compound & space group & method & result \\
\hline
NY$_{2}$ & #166 & r2SCAN & rigidity modulus 31 GPa; E-modulus 82 GPa \\
GaSb/Zn$_{0.3125}$Cd$_{0.6875}$Se$_{0.9375}$Te$_{0.0625}$ interface on InAs(110) & - & HSE06 + SOC & valence-band offset (GaSb minus Zn$_{0.3125}$Cd$_{0.6875}$Se$_{0.9375}$Te$_{0.0625}$) 1.39 eV; computed bandgap of GaSb 0.619 eV; computed bandgap of Zn$_{0.3125}$Cd$_{0.6875}$Se$_{0.9375}$Te$_{0.0625}$ 1.37 eV \\